Computed values

With r2SCAN+rVV10//rev-vdW-DF2, we obtain for Al(CH₃CH(CH₂)CH₃)2I* → Al(CH₃CH(CH₂)CH₃)2* + I* on the Al-terminated D0₂₃ ZrAl₃(110) surface (remark: the same calculation in rev-vdW-DF2 missed its lab check) an activation energy (Ea) relative to the adsorbed reactant state of 0.62 eV and a transition-state level on the energy profile, with the gas-phase reactant as zero of -1.14 eV.
Calculations on the dissociation of Mo(acac)3* into Mo(acac)2* and acac* on Mo(110) with 24.0 preadsorbed B atoms per nm² (1.75 nm² cell, acac: acetylacetonate) with RPBE//rev-vdW-DF2 (remark: the search may have missed a lower arrangement of the layer; DFT didn't follow the whole path; the reactant is unbound in this method, so this means little) yield an activation energy (Ea) relative to the adsorbed reactant state of 0.45 eV.
Calculations on the Te_{Si}-Bi_{Si} associate in diamond cubic silicon in No. 227 (lowest-energy structure taken separately for each charge) with hybrid DFT (HSE06) (remark: the pair may not be bound) yield a (3+/+) thermodynamic transition level above the valence band edge of 0.09 eV, a pressure dependence of the (+3/+1) level above EV, d(ET − EV)/dP of -8 meV/GPa and a shift per unit pressure of the (+3/+1) trap depth measured from the conduction band edge, EC − ET of -10 meV/GPa.
With HSE06 on r2SCAN geometries, we obtain for a Ga atom (bonded to 4 O; 3.74 Å from the defect) at interstitial H (charge -1; as H on metal; nearest metals Ga at 1.5 Å, Zn at 2.3 Å, Ga at 3.1 Å, Ga at 3.2 Å and Ga at 3.2 Å) in amorphous In-Ga-Zn oxide (In:Ga:Zn = 1:2:1) (remark: such values missed their lab check; a learned potential made the glass; usually not the lowest form at this charge) a ⁷¹Ga quadrupole coupling constant (C_Q) of -22.4 MHz.
Calculations on gaseous CrCp(CO)(NO)⁺ (doublet, cation of: carbonyl(cyclopentadienyl)(nitrosyl)chromium) with ωB97M-V//ωB97X-D3(BJ) (remark: the quartet is spin-contaminated, so the true gap may differ much; a ground state's spin is unsure; spin-contaminated) yield a quartet-state electronic energy with respect to the doublet state of 0.01 eV.
Calculations on a Ga atom (neighbours O at 1.84, 1.85, 1.90 and 1.91 Å; nearest metal Ga at 3.07 Å; 3.9 Å from the defect) at an O vacancy holding one H (charge 0; as H on metal; the missing O was bonded to 1 In and 2 Ga; nearest metals Ga at 1.8 Å, Ga at 2.2 Å, In at 2.2 Å, Ga at 2.9 Å and Ga at 3.3 Å) in amorphous In-Ga mixed oxide with a molar In-to-Ga ratio of 1:5 with DFT (r2SCAN) (remark: not checked against measurements; a learned potential made the glass; it may ionize in a larger cell; this method's Ga and In couplings were 30 to 70% too small in two measured radicals; the isotropic part lacks core polarization; this form is never the stable one in HSE06) yield an isotropic ⁶⁹Ga hyperfine interaction A_iso of 140 MHz, a smallest-magnitude ⁶⁹Ga A-tensor principal value of 130 MHz, an intermediate-magnitude principal component of the gallium-69 hyperfine interaction of 132 MHz and a principal value of A(⁶⁹Ga) with the largest magnitude of 158 MHz.
With HISS, we obtain for the Cl_{N} defect in w-aluminum nitride (μ_tot(q = 0) = 0 μB, μ_tot(q = -1) = 1 μB) a ΔQ (0/-1) of 1.49 amu^½ Å and a maximum ionic displacement between the 0 and -1 charge states of 0.16 Å.
With r2SCAN+rVV10, we obtain for a surface O atom (bonded to Hf, and to Si of the adsorbate; accepting an H bond from O; level with the adsorbate-free surface's top heavy atom) beside the adsorbed product of the step O-H* + SiH3(NSi2H6) → O-SiH3* + disilazane on surface-hydroxylated m-HfO₂(-111) (2.3 OH_t and 2.3 OH_br per nm²) (surface coverage 0.76 nm⁻²) (remark: the product may have lower forms) a length of the O–Hf bond of 2.03 Å, an O–Si(ads) bond length of 1.64 Å and a H···A hydrogen-bond length (accepted from O) of 2.21 Å.